Co at the Si position in 4H-SiC (hexagonal Si position in the 4H lattice, charge q = -2, 3 unpaired e⁻, free-carrier scattering omitted, defects at 1E20/cm3, directional avg.) was studied in PBEsol (partly with r2SCAN force constants) + T-matrix and Boltzmann transport (remark: the same calculation in r2SCAN missed its lab check on dopants that give free carriers; the defect's scattering is probably a little low; leaves out scattering by the defect's spin or reorientation; from a small supercell, whose images affect the defect strongly), where its lattice thermal conductivity κL at 300 K including only the force-constant perturbation of the defect equals 286 W m⁻¹ K⁻¹.